First-principles data

formula, space group, functional, DOS within ~0.4 eV of EF [states/eV per atom], spin polarization P close to the Fermi level [%], largest atomic spin magnetic moment [μB]
Mn2Ni9Sb, P4/mmm, BEEF-vdW, 0.904, -0.71, 3.274